Task: estimate the r2SCAN + Boltzmann transport with a constant mean free path result for TaNi2Te3 in P21/m (crystal structure from r2SCAN, cell edges b, a, c in order of increasing length) (remark: this method missed its lab check; without dispersion, so weakly bound layers or chains may lie too far apart; the mean Hall coefficient's sign depends on the scattering that is assumed; so anisotropic that a polycrystal's value can lie far from the mean; numerically unsure, as it hardly conducts in one direction).
Answer: ordinary R_H at 295 K (low-field limit, directional average, negative if electron-like) 11.7 ×10⁻¹⁰ m³/C

Task: estimate the LAK + Boltzmann transport with a constant mean free path result for YPtAl in Pnma (r2SCAN structure, axes b < a < c) (remark: the same calculation in r2SCAN missed its lab check; the mean Hall coefficient's sign depends on the scattering that is assumed).
Answer: ordinary low-field Hall coefficient R_H for B ∥ a at 295 K (negative for electrons) -1.35 ×10⁻¹⁰ m³/C, ordinary Hall coefficient R_0 at 295 K in a weak field parallel to b (negative for electron-like carriers) -4.54 ×10⁻¹⁰ m³/C, R_H (ordinary, B → 0, B ∥ c, T = 295 K, negative if electron-like) 2.71 ×10⁻¹⁰ m³/C and ordinary R_H at 295 K (low-field limit, directional average, negative if electron-like) -1.06 ×10⁻¹⁰ m³/C

Q: What does PBEsol + Boltzmann transport with a constant mean free path give for beta1-NiZn (r2SCAN-relaxed structure) (remark: the same calculation in r2SCAN missed its lab check; so anisotropic that a polycrystal's value can lie far from the mean)?
A: The ordinary low-field Hall coefficient R_H for B ∥ a at 295 K (negative for electrons) is -0.296 ×10⁻¹⁰ m³/C, the R_H (ordinary, B → 0, B ∥ c, T = 295 K, negative if electron-like) is 0.960 ×10⁻¹⁰ m³/C and the ordinary R_H at 295 K (low-field limit, directional average, negative if electron-like) is 0.123 ×10⁻¹⁰ m³/C.

Task: estimate the r2SCAN + Boltzmann transport with a constant relaxation time result for BaNb4O6 in P4/mmm (r2SCAN-relaxed structure) (remark: this method missed its lab check on Hall coefficients for a constant mean free path).
Answer: ordinary low-field Hall coefficient R_H for B ∥ a at 295 K (negative for electrons) -3.01 ×10⁻¹⁰ m³/C, R_H (ordinary, B → 0, B ∥ c, T = 295 K, negative if electron-like) -0.246 ×10⁻¹⁰ m³/C and ordinary R_H at 295 K (low-field limit, directional average, negative if electron-like) -2.09 ×10⁻¹⁰ m³/C

Task: estimate the HSE06 + Boltzmann transport with a constant relaxation time result for Ni3In2S2 shandite (r2SCAN-relaxed structure) (remark: the same calculation in r2SCAN missed its lab check on Hall coefficients for a constant mean free path; so anisotropic that a polycrystal's value can lie far from the mean).
Answer: ordinary low-field Hall coefficient R_H for B ∥ a at 295 K (negative for electrons) 0.583 ×10⁻¹⁰ m³/C, R_H (ordinary, B → 0, B ∥ c, T = 295 K, negative if electron-like) 5.10 ×10⁻¹⁰ m³/C and ordinary R_H at 295 K (low-field limit, directional average, negative if electron-like) 2.09 ×10⁻¹⁰ m³/C

Q: What does r2SCAN + Boltzmann transport with a constant relaxation time give for tetragonal pentamolybdenum trisilicide in I4/mcm (r2SCAN-relaxed structure) (remark: this method missed its lab check on Hall coefficients for a constant mean free path)?
A: The ordinary low-field Hall coefficient R_H for B ∥ a at 295 K (negative for electrons) is -1.20 ×10⁻¹⁰ m³/C, the R_H (ordinary, B → 0, B ∥ c, T = 295 K, negative if electron-like) is 2.15 ×10⁻¹⁰ m³/C and the ordinary R_H at 295 K (low-field limit, directional average, negative if electron-like) is -0.085 ×10⁻¹⁰ m³/C.

Q: What does PBEsol + Boltzmann transport with a constant relaxation time give for LiRuIn2 in Fm-3m (r2SCAN-relaxed structure) (remark: the same calculation in r2SCAN missed its lab check on Hall coefficients for a constant mean free path; the mean Hall coefficient's sign depends on the scattering that is assumed)?
A: The normal Hall coefficient at 295 K (low field, negative for n-type conduction) is 0.726 ×10⁻¹⁰ m³/C.

Task: estimate the r2SCAN + Boltzmann transport with a constant relaxation time result for BaAu in Pnma (relaxed using the r2SCAN functional, b the shortest axis and a the longest) (remark: this method missed its lab check on Hall coefficients for a constant mean free path; the mean Hall coefficient's sign depends on the scattering that is assumed).
Answer: ordinary low-field Hall coefficient R_H for B ∥ a at 295 K (negative for electrons) 2.49 ×10⁻¹⁰ m³/C, ordinary Hall coefficient R_0 at 295 K in a weak field parallel to b (negative for electron-like carriers) -3.31 ×10⁻¹⁰ m³/C, R_H (ordinary, B → 0, B ∥ c, T = 295 K, negative if electron-like) 10.8 ×10⁻¹⁰ m³/C and ordinary R_H at 295 K (low-field limit, directional average, negative if electron-like) 3.33 ×10⁻¹⁰ m³/C

Q: What does HSE06 + Boltzmann transport with a constant mean free path give for L21 Ni2NbAl (r2SCAN-relaxed structure) (remark: the same calculation in r2SCAN missed its lab check; the lattice has imaginary phonons at 295 K in one or more functionals)?
A: The normal Hall coefficient at 295 K (low field, negative for n-type conduction) is 3.44 ×10⁻¹⁰ m³/C.

Task: estimate the HSE06 + Boltzmann transport with a constant mean free path result for NaAuSn in Pnma (crystal structure from r2SCAN, cell edges b, a, c in order of increasing length) (remark: the same calculation in r2SCAN missed its lab check).
Answer: ordinary low-field Hall coefficient R_H for B ∥ a at 295 K (negative for electrons) 1.26 ×10⁻¹⁰ m³/C, ordinary Hall coefficient R_0 at 295 K in a weak field parallel to b (negative for electron-like carriers) -4.67 ×10⁻¹⁰ m³/C, R_H (ordinary, B → 0, B ∥ c, T = 295 K, negative if electron-like) -5.08 ×10⁻¹⁰ m³/C and ordinary R_H at 295 K (low-field limit, directional average, negative if electron-like) -2.83 ×10⁻¹⁰ m³/C

Task: estimate the r2SCAN + Boltzmann transport with a constant mean free path result for Pd5Bi2 in C2/m (r2SCAN structure, axes b < c < a) (remark: this method missed its lab check; the bands' parts of the mean Hall coefficient nearly cancel, so unequal scattering could change even its sign).
Answer: ordinary R_H at 295 K (low-field limit, directional average, negative if electron-like) 0.297 ×10⁻¹⁰ m³/C

Q: What does r2SCAN + Boltzmann transport with a constant mean free path give for Hf2CuSb3 in P-4m2 (r2SCAN-relaxed structure) (remark: this method missed its lab check; a component's sign depends on the scattering that is assumed; the bands' parts of the mean Hall coefficient nearly cancel, so unequal scattering could change even its sign; so anisotropic that a polycrystal's value can lie far from the mean)?
A: The ordinary low-field Hall coefficient R_H for B ∥ a at 295 K (negative for electrons) is -1.29 ×10⁻¹⁰ m³/C, the R_H (ordinary, B → 0, B ∥ c, T = 295 K, negative if electron-like) is 2.95 ×10⁻¹⁰ m³/C and the ordinary R_H at 295 K (low-field limit, directional average, negative if electron-like) is 0.126 ×10⁻¹⁰ m³/C.

Task: estimate the r2SCAN + Boltzmann transport with a constant mean free path result for alpha-Ti2Be17 (r2SCAN-relaxed structure) (remark: this method missed its lab check).
Answer: ordinary low-field Hall coefficient R_H for B ∥ a at 295 K (negative for electrons) 3.50 ×10⁻¹⁰ m³/C, R_H (ordinary, B → 0, B ∥ c, T = 295 K, negative if electron-like) 1.93 ×10⁻¹⁰ m³/C and ordinary R_H at 295 K (low-field limit, directional average, negative if electron-like) 2.98 ×10⁻¹⁰ m³/C

Q: What does LAK + Boltzmann transport with a constant mean free path give for HfVP in Pnma (crystal structure from r2SCAN, cell edges b, a, c in order of increasing length) (remark: the same calculation in r2SCAN missed its lab check; a component's sign depends on the scattering that is assumed)?
A: The ordinary low-field Hall coefficient R_H for B ∥ a at 295 K (negative for electrons) is 1.14 ×10⁻¹⁰ m³/C, the ordinary Hall coefficient R_0 at 295 K in a weak field parallel to b (negative for electron-like carriers) is 2.35 ×10⁻¹⁰ m³/C, the R_H (ordinary, B → 0, B ∥ c, T = 295 K, negative if electron-like) is -5.32 ×10⁻¹⁰ m³/C and the ordinary R_H at 295 K (low-field limit, directional average, negative if electron-like) is -0.612 ×10⁻¹⁰ m³/C.

Task: estimate the r2SCAN + Boltzmann transport with a constant relaxation time result for CsCl-type YAl (r2SCAN-relaxed structure) (remark: this method missed its lab check on Hall coefficients for a constant mean free path).
Answer: normal Hall coefficient at 295 K (low field, negative for n-type conduction) -7.17 ×10⁻¹⁰ m³/C

Q: What does LAK + Boltzmann transport with a constant relaxation time give for RbAu4In6 in P-6m2 (r2SCAN-relaxed structure) (remark: the same calculation in r2SCAN missed its lab check on Hall coefficients for a constant mean free path)?
A: The ordinary low-field Hall coefficient R_H for B ∥ a at 295 K (negative for electrons) is 2.54 ×10⁻¹⁰ m³/C, the R_H (ordinary, B → 0, B ∥ c, T = 295 K, negative if electron-like) is 5.34 ×10⁻¹⁰ m³/C and the ordinary R_H at 295 K (low-field limit, directional average, negative if electron-like) is 3.47 ×10⁻¹⁰ m³/C.

Task: estimate the PBEsol + Boltzmann transport with a constant relaxation time result for Pd5In3 in Pbam (at the r2SCAN equilibrium geometry, lattice constants ordered c < a < b) (remark: the same calculation in r2SCAN missed its lab check on Hall coefficients for a constant mean free path; the mean Hall coefficient's sign depends on the scattering that is assumed).
Answer: ordinary low-field Hall coefficient R_H for B ∥ a at 295 K (negative for electrons) 0.103 ×10⁻¹⁰ m³/C, ordinary Hall coefficient R_0 at 295 K in a weak field parallel to b (negative for electron-like carriers) -0.077 ×10⁻¹⁰ m³/C, R_H (ordinary, B → 0, B ∥ c, T = 295 K, negative if electron-like) 1.03 ×10⁻¹⁰ m³/C and ordinary R_H at 295 K (low-field limit, directional average, negative if electron-like) 0.353 ×10⁻¹⁰ m³/C

Task: estimate the r2SCAN + Boltzmann transport with a constant mean free path result for Cu3Au-type TiPt3 (r2SCAN-relaxed structure) (remark: this method missed its lab check; the mean Hall coefficient's sign depends on the scattering that is assumed; may not be converged; the bands' parts of the mean Hall coefficient nearly cancel, so unequal scattering could change even its sign).
Answer: normal Hall coefficient at 295 K (low field, negative for n-type conduction) -0.079 ×10⁻¹⁰ m³/C

Task: estimate the PBEsol + Boltzmann transport with a constant relaxation time result for osmium digermanide in C2/m (relaxed using the r2SCAN functional, b the shortest axis and a the longest) (remark: the same calculation in r2SCAN missed its lab check on Hall coefficients for a constant mean free path; it has a gap, or nearly one, in some functional, so may be no metal; a component's sign depends on the scattering that is assumed; so anisotropic that a polycrystal's value can lie far from the mean).
Answer: ordinary R_H at 295 K (low-field limit, directional average, negative if electron-like) -2.41 ×10⁻¹⁰ m³/C

Q: What does PBEsol + Boltzmann transport with a constant mean free path give for ScAg2In in Fm-3m (r2SCAN structure) (remark: the same calculation in r2SCAN missed its lab check; the mean Hall coefficient's sign depends on the scattering that is assumed)?
A: The normal Hall coefficient at 295 K (low field, negative for n-type conduction) is 1.47 ×10⁻¹⁰ m³/C.

Q: What does LAK + Boltzmann transport with a constant mean free path give for YCuIn in P-62m (r2SCAN-relaxed structure) (remark: the same calculation in r2SCAN missed its lab check; so anisotropic that a polycrystal's value can lie far from the mean)?
A: The ordinary low-field Hall coefficient R_H for B ∥ a at 295 K (negative for electrons) is 2.17 ×10⁻¹⁰ m³/C, the R_H (ordinary, B → 0, B ∥ c, T = 295 K, negative if electron-like) is 18.0 ×10⁻¹⁰ m³/C and the ordinary R_H at 295 K (low-field limit, directional average, negative if electron-like) is 7.44 ×10⁻¹⁰ m³/C.

Task: estimate the r2SCAN + Boltzmann transport with a constant mean free path result for SrMg2Pd in Cmcm (geometry optimized at the r²SCAN level, axis convention a < c < b) (remark: this method missed its lab check; a component's sign depends on the scattering that is assumed; the bands' parts of the mean Hall coefficient nearly cancel, so unequal scattering could change even its sign; so anisotropic that a polycrystal's value can lie far from the mean).
Answer: ordinary low-field Hall coefficient R_H for B ∥ a at 295 K (negative for electrons) -0.950 ×10⁻¹⁰ m³/C, ordinary Hall coefficient R_0 at 295 K in a weak field parallel to b (negative for electron-like carriers) -3.23 ×10⁻¹⁰ m³/C, R_H (ordinary, B → 0, B ∥ c, T = 295 K, negative if electron-like) 0.041 ×10⁻¹⁰ m³/C and ordinary R_H at 295 K (low-field limit, directional average, negative if electron-like) -1.38 ×10⁻¹⁰ m³/C

Q: What does HSE06 + Boltzmann transport with a constant relaxation time give for D022-TiGa3 (r2SCAN-relaxed structure) (remark: the same calculation in r2SCAN missed its lab check on Hall coefficients for a constant mean free path; a component's sign depends on the scattering that is assumed)?
A: The ordinary low-field Hall coefficient R_H for B ∥ a at 295 K (negative for electrons) is -0.550 ×10⁻¹⁰ m³/C, the R_H (ordinary, B → 0, B ∥ c, T = 295 K, negative if electron-like) is 1.08 ×10⁻¹⁰ m³/C and the ordinary R_H at 295 K (low-field limit, directional average, negative if electron-like) is -0.007 ×10⁻¹⁰ m³/C.

Q: What does PBEsol + Boltzmann transport with a constant mean free path give for ε-titanium hydride (r2SCAN-relaxed structure) (remark: the same calculation in r2SCAN missed its lab check)?
A: The ordinary low-field Hall coefficient R_H for B ∥ a at 295 K (negative for electrons) is -0.783 ×10⁻¹⁰ m³/C, the R_H (ordinary, B → 0, B ∥ c, T = 295 K, negative if electron-like) is -5.44 ×10⁻¹⁰ m³/C and the ordinary R_H at 295 K (low-field limit, directional average, negative if electron-like) is -2.34 ×10⁻¹⁰ m³/C.